Calculated properties

In the lab, PtI3 (C2/c) shows a density of 7.414 g/cm³. Calculations on PtI3 [C2/c] with r2SCAN+rVV10 yield a density of 7.21 g/cm³, an energy above competing phases of -6 meV/atom and a cohesive energy of 2.80 eV/atom. Calculations on (S2OF2)(SeF4) [P1] with r2SCAN+D3 yield a density of 2.56 g/cm³. When Cu2MnSiS4 (Pmn21) is measured, the density is 3.7431 g/cm³ (orthorhombic, calculated from X-ray cell). Calculations on Cu2MnSiS4 [Pmn21] with PBE yield a density of 3.76 g/cm³, an energy above competing phases of -2 meV/atom and a cohesive energy of 3.98 eV/atom. Experiment gives CaSiF6 (phase not stated) a density of 2.66 g/cm³ (291 K). Calculations on CaSiF6 [P312] with r2SCAN yield a density of 2.99 g/cm³, an energy above competing phases of 9 meV/atom and a cohesive energy of 5.26 eV/atom. With r2SCAN, we obtain for La2ThO4Cl2 [I4/mmm] a density of 6.65 g/cm³, an energy above competing phases of 9 meV/atom and a cohesive energy of 6.81 eV/atom. Calculations on TcN [P63/mmc] with r2SCAN yield a density of 9.70 g/cm³, an energy above competing phases of 170 meV/atom, a cohesive energy of 5.51 eV/atom and a states at Fermi level of 0.63 per eV per atom. Calculations on Pd5Be2Tl [P4/mmm] with r2SCAN yield a density of 11.29 g/cm³, an energy above competing phases of -11 meV/atom, a cohesive energy of 4.22 eV/atom and a states at Fermi level of 0.32 per eV per atom. Calculations on Cs2PbSn [C2/c] with r2SCAN+rVV10 yield a density of 5.22 g/cm³, an energy above competing phases of 17 meV/atom and a cohesive energy of 2.44 eV/atom.